According to GGA-PBEsol, CsRhSe2 [R-3m, no. 166] has an elastic constant C13 of 36.80 GPa, an elastic constant C33 of 77.65 GPa, an elastic constant C44 of 31.91 GPa, a Hill-averaged Poisson ratio of 0.274, a polycrystalline P-wave velocity of 3.899 km/s and a transverse elastic wave velocity in the polycrystal of 2.176 km/s.

At the TPSS level, W3Ir [Pm-3n] shows a mean density of states in a window of roughly ±0.2 eV centred on EF of 0.954 states/eV per atom.

At the r²SCAN+D3(BJ)-ATM level, Cs2SeF2Br2Cl2 [Fmmm] shows a static dielectric constant of 7.4.

According to GW (G0W0@r²SCAN), BeZnGe2Sb3P [P1] has a calculated bandgap of 0.74 eV.

According to GGA-PBEsol, CuGa2AsS2 [I-4m2] (-2% uniaxial strain along [100]) has a volume per atom of 19.5 Å3/atom.

At the DFT-LDA level, Al2TaC3 [P-3m1, no. 164] (at the lattice parameters of Zr2TaC3) shows a mean density of states in a window of roughly ±0.2 eV centred on EF of 0.308 states/eV per atom.

At the DFT-LDA level, CsRbLi2Se2 [P4mm, no. 99] shows a volume per atom of 25.8 Å3/atom.

According to HSE, Ta2NbCo6Ga3 [Immm, no. 71] has a net magnetic moment μ of 0.52 μ_B/atom.

At the HSE level, BaNbNO2 [P4mm, no. 99] shows an E_f of -2.41 eV/atom.

At the r²SCAN level, MgAg2GeS4 [I-4] shows a ρ of 4.091 g/cm^3, a nearest-neighbor distance averaged over all atoms of 2.339 angstrom, a lattice parameter a of 5.753 angstrom, a lattice constant c of 10.81 angstrom and a mean S-site bond distance (CN = 2) of 2.337 angstrom.

According to GGA-PBEsol, Y3PdAg2 [P4/mmm, no. 123] (at a pressure of 0.5 GPa) has a mean density of states in a window of roughly ±0.2 eV centred on EF of 0.719 states/eV per atom.

At the HSE level, La3SnO [Pm-3m] (+1.6% biaxial strain in the (001) plane) shows a minimum optical phonon frequency ω_min at the Γ point (imaginary modes negative) of 87.06 cm⁻¹.

At the PBEsol+DMFT level, PrNiC2 [Amm2, no. 38] shows a highest long-lived on-site d-electron moment in the paramagnetic (PM) phase of 0.029 μB, a largest equal-time local magnetic moment of any d shell of 1.064 μB and a quasiparticle mass enhancement 1/Z of 1.066.

At the GGA-PBEsol level, Ni2PtCo [P4/mmm] shows a minimum optical phonon frequency ω_min at the Γ point (imaginary modes negative) of 146.4 cm⁻¹.

At the GGA-PBEsol level, CaCdVO4 [Cm, no. 8] shows a net magnetic moment μ of 0.14 μ_B/atom.

According to SevenNet-l3i5 (machine-learned potential), Sr2ZnSe2F2 [P-4m2, no. 115] has an E_f of -2.47 eV/atom.